With MEAM (force field), we obtain for Ag2Cu7 (I4/mmm) (remark: doubtful: it relaxed to a cell whose proportions differ from the given one's by over 8%) a C<sub>44</sub> of 75.19 GPa, a ν (Hill average) of 0.331, a longitudinal sound velocity v<sub>l</sub> (polycrystalline) of 4.648 km s⁻¹, an aggregate shear-wave velocity V<sub>S</sub> of 2.335 km s⁻¹ and a θ<sub>D</sub>^el of 332.2 K.
With PET-MAD-S 1.6 (machine-learned potential), we obtain for rhombohedral SrGeF<sub>6</sub> (R-3m, no. 166) a C<sub>44</sub> of 27.59 GPa, a ν (Hill average) of 0.327, a longitudinal sound velocity v<sub>l</sub> (polycrystalline) of 4.690 km s⁻¹, an aggregate shear-wave velocity V<sub>S</sub> of 2.378 km s⁻¹ and a θ<sub>D</sub>^el of 342.8 K.
Calculations on hexagonal intermetallic AgGa<sub>3</sub>Al (P6<sub>3</sub>mc, no. 186) with PET-MAD-S 1.6 (machine-learned potential) yield a C<sub>44</sub> of 9.10 GPa, a ν (Hill average) of 0.425, a longitudinal sound velocity v<sub>l</sub> (polycrystalline) of 3.550 km s⁻¹, an aggregate shear-wave velocity V<sub>S</sub> of 1.279 km s⁻¹ and a θ<sub>D</sub>^el of 168.5 K.
With MACE-MPA-0+D3(BJ) (machine-learned potential), we obtain for rhombohedral HfSHBr (R3m, no. 160) a C<sub>44</sub> of 10.80 GPa and a ν (Hill average) of 0.294.
Calculations on Nb2IrRh (P4/mmm) with SevenNet-l3i5 (machine-learned potential) yield a C<sub>44</sub> of 73.57 GPa and a ν (Hill average) of 0.404.
With SevenNet-0 (machine-learned potential), we obtain for trigonal Ta<sub>4</sub>Al<sub>2</sub>CN (P-3m1, no. 164) a C<sub>44</sub> of 61.93 GPa, a ν (Hill average) of 0.372, a longitudinal sound velocity v<sub>l</sub> (polycrystalline) of 5.016 km s⁻¹, an aggregate shear-wave velocity V<sub>S</sub> of 2.262 km s⁻¹ and a θ<sub>D</sub>^el of 312.8 K.
With MACE-MPA-0 (machine-learned potential), we obtain for YNiSiN (P4/nmm) a C<sub>44</sub> of 72.49 GPa, a ν (Hill average) of 0.281, a longitudinal sound velocity v<sub>l</sub> (polycrystalline) of 5.736 km s⁻¹, an aggregate shear-wave velocity V<sub>S</sub> of 3.163 km s⁻¹ and a θ<sub>D</sub>^el of 437.9 K.
With PET-OMAD-S (machine-learned potential), we obtain for tetragonal intermetallic Sc<sub>2</sub>HfCu (P4/mmm, no. 123) a C<sub>44</sub> of 53.06 GPa, a ν (Hill average) of 0.283, a longitudinal sound velocity v<sub>l</sub> (polycrystalline) of 4.303 km s⁻¹, an aggregate shear-wave velocity V<sub>S</sub> of 2.367 km s⁻¹ and a θ<sub>D</sub>^el of 292.5 K.
With PET-OMAD-S (machine-learned potential), we obtain for tetragonal lithium barium arsenide Li<sub>2</sub>BaAs<sub>2</sub> (I4/mmm, no. 139) a C<sub>44</sub> of 35.79 GPa, a ν (Hill average) of 0.178, a longitudinal sound velocity v<sub>l</sub> (polycrystalline) of 4.102 km s⁻¹, an aggregate shear-wave velocity V<sub>S</sub> of 2.567 km s⁻¹ and a θ<sub>D</sub>^el of 303.2 K.
With PET-OMAD-S (machine-learned potential), we obtain for LaScCu4 (P6/mmm) (remark: doubtful: it relaxed to a cell whose proportions differ from the given one's by over 8%) a C<sub>44</sub> of 9.11 GPa, a ν (Hill average) of 0.387, a longitudinal sound velocity v<sub>l</sub> (polycrystalline) of 3.831 km s⁻¹, an aggregate shear-wave velocity V<sub>S</sub> of 1.645 km s⁻¹ and a θ<sub>D</sub>^el of 214.1 K.
With PET-OMat-S (machine-learned potential), we obtain for tetragonal intermetallic CrPd<sub>8</sub> (I4/mmm, no. 139) (remark: not the ground state) a C<sub>44</sub> of 81.69 GPa, a ν (Hill average) of 0.338, a longitudinal sound velocity v<sub>l</sub> (polycrystalline) of 4.519 km s⁻¹, an aggregate shear-wave velocity V<sub>S</sub> of 2.236 km s⁻¹ and a θ<sub>D</sub>^el of 304.4 K.
Calculations on tetragonal In<sub>4</sub>PAs<sub>2</sub>Sb (I-42m, no. 121) with GGA-PBEsol yield a C<sub>44</sub> of 34.49 GPa, a ν (Hill average) of 0.295, a theoretical Vickers hardness (H<sub>v</sub>, empirical model) of 3.899 GPa, a longitudinal sound velocity v<sub>l</sub> (polycrystalline) of 4.029 km s⁻¹, an aggregate shear-wave velocity V<sub>S</sub> of 2.173 km s⁻¹ and a θ<sub>D</sub>^el of 235.3 K.
Calculations on tetragonal intermetallic PtNiRu<sub>2</sub> (P4mm, no. 99) with GGA-PBEsol yield a C<sub>44</sub> of 176.3 GPa, a ν (Hill average) of 0.274, a longitudinal sound velocity v<sub>l</sub> (polycrystalline) of 5.888 km s⁻¹, an aggregate shear-wave velocity V<sub>S</sub> of 3.287 km s⁻¹ and a θ<sub>D</sub>^el of 462.4 K.
Calculations on CaMgSb (I4/mmm) with PET-OMat-S (machine-learned potential) yield a C<sub>44</sub> of 24.00 GPa, a ν (Hill average) of 0.223, a longitudinal sound velocity v<sub>l</sub> (polycrystalline) of 4.579 km s⁻¹, an aggregate shear-wave velocity V<sub>S</sub> of 2.736 km s⁻¹ and a θ<sub>D</sub>^el of 300.6 K.
With SevenNet-0 (machine-learned potential), we obtain for tetragonal zirconium gold arsenide Zr<sub>4</sub>AuAs (P4/mcc, no. 124) a C<sub>44</sub> of 9.25 GPa, a ν (Hill average) of 0.452, a longitudinal sound velocity v<sub>l</sub> (polycrystalline) of 3.063 km s⁻¹, an aggregate shear-wave velocity V<sub>S</sub> of 0.911 km s⁻¹ and a θ<sub>D</sub>^el of 112.5 K.
Calculations on tetragonal intermetallic ScZrRuCo (P4mm, no. 99) with MACE-MPA-0 (machine-learned potential) yield a C<sub>44</sub> of 48.54 GPa, a ν (Hill average) of 0.301, a longitudinal sound velocity v<sub>l</sub> (polycrystalline) of 5.533 km s⁻¹, an aggregate shear-wave velocity V<sub>S</sub> of 2.951 km s⁻¹ and a θ<sub>D</sub>^el of 385.3 K.